* TiBe12 (I4/mmm): PBE0 modulus of elasticity in shear (isotropic) 152 GPa, isotropic Young's modulus 329 GPa, aggregate Poisson's ratio 0.0842, elastic stiffness constant C11 379 GPa, elastic stiffness constant C12 -0.8 GPa, elastic stiffness constant C13 20.7 GPa; vs experimental value: shear modulus 127 GPa (ceramic, ultrasonic velocity), Young's modulus 282 GPa (D2b), Poisson's ratio 0.099 (D2b)
* titanite-type CaSi2O5: rev-vdW-DF2 modulus of elasticity in shear (isotropic) 62.5 GPa, isotropic Young's modulus 167 GPa, aggregate Poisson's ratio 0.334, elastic stiffness constant C11 258 GPa, elastic stiffness constant C12 85.7 GPa, elastic stiffness constant C13 89.1 GPa